Simulation summary

crystal, space group, case, theory, result
GaAl2As3, "P3m1, no. 156", "Ge_As defect (next to 1 Al and 3 Ga), 1 out of 12", r²SCAN, unit-cell parameter a 4.005 Å; lattice parameter c 9.898 Å; average distance from the impurity site to the 4 nearest atoms 2.458 Å; change in average atomic volume 0.308 %
Y6N5F, -, "(010) film, ≈10-Å-thick layer, film plane {110} in the underlying cubic frame", r²SCAN, DOS within ~0.2 eV of E_F 0.196 states/eV per atom